| Formula | Symmetry | Method | Remark | Formation energy [eV per atom] |
|---|---|---|---|---|
| MgLa2TaO6 | R-3 | mBEEF | doubtful: it includes the strain energy of another functional's geometry | -3.32 |
| Ca2Cu2BiSb | P-4m2, #115 | optB86b-vdW | - | -0.58 |
| Pt3Ni4 | C2/m, #12 | r2SCAN | - | -0.11 |
| CdCu4In | F-43m, #216 | PET-OMat-S (machine-learned potential) | - | -0.01 |
| Ag3HfF7 | R3m, #160 | LDA | doubtful: it includes the strain energy of another functional's geometry | -2.39 |
| FeZnGe2O6 | R3 | PBEsol | - | -1.51 |
| In5Al3PSb7 | Pmm2, #25 | r2SCAN | - | -0.24 |
| MnCu5P | P4/mmm, #123 | SevenNet-l3i5 (machine-learned potential) | doubtful: it relaxed to a cell whose proportions differ from the given one's by over 8% | 0.07 |
| TaW2 | Fd-3m, #227 | r2SCAN+rVV10 | doubtful: it includes the strain energy of another functional's geometry | 0.07 |
| BiAs2InSe2Te4 | Pm, #6 | r2SCAN+rVV10 | - | -0.15 |
| In2Al4Sb3As3 | P3m1, #156 | r2SCAN+D3(BJ) | doubtful: it includes the strain energy of another functional's geometry | -0.30 |
| Ti3Ru5 | P4/mmm, #123 | mBEEF | doubtful: it includes the strain energy of another functional's geometry | -0.46 |
| BaSrCaPbSe4 | P1, #1 | PET-MAD-S 1.6+D3(BJ) (machine-learned potential) | - | -1.95 |
| CaCuAsF | P4/nmm | r2SCAN | - | -1.93 |
| SrZrTeO6 | P312 | TPSS | - | -2.39 |
| NaClF6 | R-3 | PBEsol | - | -1.20 |